An O atom (bonded to 2 Ga and 1 Zn; 3.86 Å from the defect) at an O vacancy (charge +2; the missing O was bonded to 1 In, 1 Ga and 1 Zn; nearest metals In at 2.6 Å, Zn at 2.9 Å and Zn at 3.4 Å) in amorphous InGaZnO4 of low density (5.24 g/cm³) was studied in DFT-r2SCAN (remark: not checked against measurements; a learned potential made the glass; includes a lasting rearrangement of the glass; without the cell's charged background, about 0.2 eV higher per unit of positive charge; with the core hole its sign may differ), where its initial-state O 1s core-level binding energy shift relative to the O average in the defect-free film equals 0.17 eV and its initial-state O 1s core-level shift (CLS) from the same atom's binding energy in the pristine structure equals 0.16 eV.